formula; space group; case; theory; remark; defect formation energy [eV]
ordered Zr0.2Ti0.8Se2; P-3m1; neutral Se vacancy defect (site 2 of 5), relative to the pure elements, supercell of 45 atoms; LDA; doubtful: it includes the strain energy of another functional's geometry; 2.02